Within PW6B95-D3(BJ)//ωB97X-D3(BJ), gas-phase silyl group transfer between SiH3Cl and SiH4 producing Si2H6 and HCl (remark: not checked against measurements) is found to have a ΔH‡(298 K) relative to separated reactants on the singlet surface of 230.6 kJ mol⁻¹. the gas-phase reaction Hf(MeCp)2Me(OMe) + NH3 → Hf(MeCp)2Me(NH2) + MeOH was studied in CCSD(T)//ωB97M-V (remark: not checked against measurements; the barrier from the reactants' complex may be much higher), where its apparent enthalpy barrier of the single step at 298 K, relative to infinitely separated reactants equals 75.3 kJ mol⁻¹. the gas-phase abstraction Ru(EtCp)(dmpd) + OH → Ru(cyclo[C(CH2CH2)CHCHCHCH])(dmpd) + H2O (dmpd: 2,4-dimethylpentadienyl) was studied in PW6B95-D3(BJ)//ωB97X-D3(BJ) (remark: the same calculation in ωB97M-V missed its lab check on activation energies; the saddle lies below the separated products), where its enthalpy of activation at 298 K (doublet pathway, from separated reactants) equals -26.5 kJ mol⁻¹. Within r²SCAN-D4//PBE0-D3(BJ), the gas-phase reaction Ti(C5Me5)(OiPr)3 → Ti(C5Me5)H(OiPr)2 + Me2CO (remark: not checked against measurements) is found to have a ΔH‡ (298 K), one step of 206.4 kJ mol⁻¹. Within PBE0-D3(BJ), the gas-phase reaction Ir(MeCp)(chd) + H2O → Ir(OH)(chd) + MeCpH (chd: 1,3-cyclohexadiene) (remark: not checked against measurements; the saddle lies below the separated products; the barrier from the reactants' complex may be much higher) is found to have an apparent enthalpy barrier of the single step at 298 K, relative to infinitely separated reactants of 149.5 kJ mol⁻¹ and an activation entropy ΔS‡ at 298 K and 1 bar, elementary step, referenced to the isolated reactants of -151 J/(mol K). the gas-phase reaction Si(CH3)3(N(CH3)2) + Si(OCH3)(OSiH3)3 → Si(CH3)3(OSi(OSiH3)3) + N(CH3)3 (second reactant: a molecular model of a methoxy group; surface modeled: silica) was studied in r²SCAN-D4//ωB97X-D3(BJ) (remark: not checked against measurements), where its ΔH‡(298 K) relative to separated reactants on the singlet surface equals 235.2 kJ mol⁻¹. the gas-phase reaction PtO2 → Pt + O2 was studied in ωB97M-V//PBE0-D3(BJ) (remark: this method missed its lab check on main-group barriers; unsure, as CCSD(T) disagrees; spin-contaminated), where its enthalpy of activation at 298 K for a single step equals 335.7 kJ mol⁻¹. the gas-phase reaction Mo(OMe)5 → MoH(OMe)4 + HCHO was studied in ωB97M-V//PBE0-D3(BJ) (remark: not checked against measurements; the saddle lies below the separated products), where its ΔH‡ (298 K), one step equals 183.0 kJ mol⁻¹, its one-step free-energy barrier, ΔG‡, at T = 298 K and p = 1 bar equals 185 kJ mol⁻¹, its one-step free-energy barrier, ΔG‡, at T = 500 K and p = 1 bar equals 185 kJ mol⁻¹ and its one-step free-energy barrier, ΔG‡, at T = 700 K and p = 1 bar equals 186 kJ mol⁻¹. Within ωB97M-V//ωB97X-D3(BJ), the addition MoO2F2(g) + H2(g) → MoH(O)(OH)F2(g) (remark: not checked against measurements) is found to have a ΔH‡(298 K) relative to separated reactants on the singlet surface of 158.5 kJ mol⁻¹. the gas-phase reaction Rh(C5Me5)(cod) + H2 → RhH(cod) + C5Me5H (cod: 1,5-cyclooctadiene) was studied in ωB97M(2)//PBE0-D3(BJ) (remark: not checked against measurements; the saddle lies below the separated products; oxidative addition wasn't searched), where its apparent enthalpy barrier of the single step at 298 K, relative to infinitely separated reactants equals 193.8 kJ mol⁻¹. Within ωB97M-V//PBE0-D3(BJ), the gas-phase reaction CH3OH → HCHO + H2 (remark: this method missed its lab check on main-group barriers) is found to have an enthalpy of activation at 298 K for a single step of 374.1 kJ mol⁻¹. the gas-phase reaction P(OMe)3 → PH(OMe)2 + HCHO was studied in CCSD(T)//PBE0-D3(BJ) (remark: not checked against measurements), where its ΔH‡ (298 K), one step equals 277.0 kJ mol⁻¹. the gas-phase reaction SnCl2 + H2O → SnCl(OH) + HCl was studied in PBE0-D3(BJ)//ωB97M-V (remark: not checked against measurements; the saddle lies below the separated products; the barrier from the reactants' complex may be much higher), where its apparent enthalpy barrier of the single step at 298 K, relative to infinitely separated reactants equals 23.8 kJ mol⁻¹. Within ωB97M(2)//PBE0-D3(BJ), the gas-phase reaction TeHEt → Te + C2H6 (remark: not checked against measurements; the products need a change of spin) is found to have a ΔH‡ (298 K), one step of 161.1 kJ mol⁻¹. the gas-phase reaction WHBr4 → WBr3 + HBr was studied in CCSD(T)//PBE0-D3(BJ) (remark: not checked against measurements; the program warned about an electronic state; the products need a change of spin), where its ΔH‡ (298 K), one step equals 194.7 kJ mol⁻¹. Within ωB97M(2)//PBE0-D3(BJ), the gas-phase reaction SiH3(NMe2) + HF → SiH3F + HNMe2 (remark: not checked against measurements; the barrier from the reactants' complex may be much higher) is found to have an apparent enthalpy barrier of the single step at 298 K, relative to infinitely separated reactants of 4.9 kJ mol⁻¹. Within ωB97M-V//PBE0-D3(BJ), the gas-phase reaction SbH2(SH) → SbH + H2S (remark: not checked against measurements; the products need a change of spin) is found to have a ΔH‡ (298 K), one step of 168.8 kJ mol⁻¹, a one-step free-energy barrier, ΔG‡, at T = 298 K and p = 1 bar of 168 kJ mol⁻¹, a one-step free-energy barrier, ΔG‡, at T = 500 K and p = 1 bar of 167 kJ mol⁻¹ and a one-step free-energy barrier, ΔG‡, at T = 700 K and p = 1 bar of 167 kJ mol⁻¹. Within ωB97M(2)//PBE0-D3(BJ), the gas-phase reaction NiHF → Ni + HF (remark: not checked against measurements) is found to have a ΔH‡ (298 K), one step of 179.0 kJ mol⁻¹. Within r²SCAN-D4//ωB97X-D3(BJ), the gas-phase reaction Ru(chd)(CO)2 + cyclo[NHSiH2NHSiH2] → RuH(cyclo[NSiH2NHSiH2])(chd)(CO)2 (second reactant: a molecular model of a silazane ring of two Si; surface modeled: silicon nitride; chd: 1,3-cyclohexadiene) (remark: not checked against measurements; a structure keeps a stray imaginary mode) is found to have a ΔH‡(298 K) relative to separated reactants on the singlet surface of 62.5 kJ mol⁻¹. the gas-phase reaction BH2(NMe2) → BH + HNMe2 was studied in PBE0-D3(BJ) (remark: not checked against measurements; the saddle lies below the separated products), where its ΔH‡ (298 K), one step equals 437.1 kJ mol⁻¹ and its single-step entropy of the transition state relative to the reactants at 298 K and 1 bar equals 14 J/(mol K). Within PW6B95-D3(BJ)//ωB97X-D3(BJ), the gas-phase reaction RuO4 + SiCl(OSiH3)3 → RuO3(OSi(OSiH3)3)Cl (second reactant: a molecular model of a chloride; surface modeled: silica) (remark: not checked against measurements) is found to have a ΔH‡(298 K) relative to separated reactants on the singlet surface of 115.4 kJ mol⁻¹. the oxidative addition RhCl(PF3)(g) + CH4(g) → RhH(CH3)Cl(PF3)(g) was studied in ωB97M-V//ωB97X-D3(BJ) (remark: this method missed its lab check on activation energies), where its Δ‡H at 298 K (triplet PES, referenced to separated reactants) equals 104.4 kJ mol⁻¹. Within ωB97M-V//PBE0-D3(BJ), the gas-phase reaction Al(CH3CH(CH2)CH3)2(acac) → Al(CH3CH(CH2)CH3)(acac)(CH3) + CH3CHCH2 (acac: acetylacetonate) (remark: this method missed its lab check on main-group barriers) is found to have an enthalpy of activation at 298 K for a single step of 243.1 kJ mol⁻¹. Within r²SCAN-D4//ωB97X-D3(BJ), the gas-phase conversion of AlH(CH3)2 to AlH(CH3O)(CH3) via protonolysis by CH3OH with release of CH4 (remark: the same calculation in ωB97M-V missed its lab check on activation energies) is found to have a ΔH‡(298 K) relative to separated reactants on the singlet surface of -40.7 kJ mol⁻¹. Within CCSD(T)//ωB97X-D3(BJ), the vapor-phase conversion of WCl6 and SiH2Cl2 into WHCl5 and SiHCl3 by exchange of ligands (remark: not checked against measurements; its basis overbinds saddles with such heavy atoms, so the barrier is probably too low) is found to have a ΔH‡(298 K) relative to separated reactants on the singlet surface of 88.2 kJ mol⁻¹. the gas-phase reaction Ru(cyclo[CHCHCHCHN])(EtCp) + SiH(NH2)3 → RuH(EtCp) + Si(NH2)3(cyclo[NCHCHCHCH]) (second reactant: a molecular model of a hydride on nitride; surface modeled: silicon nitride) was studied in PW6B95-D3(BJ)//ωB97X-D3(BJ) (remark: not checked against measurements; the saddle lies below the separated products; another of the model's groups binds in the highest saddle, which may lie too low), where its ΔH‡(298 K) relative to separated reactants on the singlet surface equals 58.2 kJ mol⁻¹. the gas-phase reaction CH2CHOH → C2H2 + H2O was studied in RPBE//PBE0-D3(BJ) (remark: the same calculation in ωB97M-V missed its lab check on main-group barriers), where its enthalpy of activation at 298 K for a single step equals 310.4 kJ mol⁻¹. Within ωB97M(2)//PBE0-D3(BJ), the gas-phase reaction Ta(NtBu)(NEt2)3 → Ta(NtBu)(NHEt)(NEt2)2 + C2H4 (remark: not checked against measurements) is found to have a ΔH‡ (298 K), one step of 278.1 kJ mol⁻¹. the gas-phase reaction Ta(OMe)5 + SiH4 → TaH(OMe)4 + SiH3(OMe) was studied in ωB97M(2)//PBE0-D3(BJ) (remark: not checked against measurements; the saddle lies below the separated products), where its apparent enthalpy barrier of the single step at 298 K, relative to infinitely separated reactants equals 27.1 kJ mol⁻¹. Within PW6B95-D3(BJ)//ωB97X-D3(BJ), gas-phase silyl group transfer between SiCl(CH3)3 and Si2H6 producing CH3Si(CH3)2SiH3 and SiH3Cl (remark: not checked against measurements) is found to have a ΔH‡(298 K) relative to separated reactants on the singlet surface of 242.9 kJ mol⁻¹. the gas-phase abstraction TiCpCl3 + SiH3 → TiCpCl2 + SiH3Cl was studied in PBE0-D3(BJ)//ωB97X-D3(BJ) (remark: the same calculation in ωB97M-V missed its lab check on activation energies), where its enthalpy of activation at 298 K (doublet pathway, from separated reactants) equals -10.2 kJ mol⁻¹. the gas-phase reaction SiMe2(NMe2)2 + HF → SiMe2F(NMe2) + HNMe2 was studied in PBE0-D3(BJ) (remark: not checked against measurements; the barrier from the reactants' complex may be much higher), where its apparent enthalpy barrier of the single step at 298 K, relative to infinitely separated reactants equals 10.5 kJ mol⁻¹ and its activation entropy ΔS‡ at 298 K and 1 bar, elementary step, referenced to the isolated reactants equals -155 J/(mol K).